We ran PBE0-D3(BJ)//ωB97X-D3(BJ) on the metathesis reaction IrF6 + In(CH3)3 → Ir(CH3)F5 + In(CH3)2F in the gas phase (remark: not checked against measurements; strong spin-orbit coupling is left out) and found that its ΔH of reaction at 298 K is -115.8 kJ mol⁻¹.
We ran PW6B95-D3(BJ)//ωB97X-D3(BJ) on the gas-phase protolysis CoCl2 + CH3OH → Co(CH3O)Cl + HCl (remark: the same calculation in ωB97M-V missed its lab check on transition metals' reaction enthalpies) and found that its ΔH of reaction at 298 K is 59.8 kJ mol⁻¹.